{"formula": "ordered NiSi0.25Ge0.75", "sg": "Pm", "case": "+1% (001) biaxial strain", "xc": "PBE", "longest distance from Ge to its first shell of neighbours [Å]": 2.871, "strain normal to the (001) plane [%]": -0.960}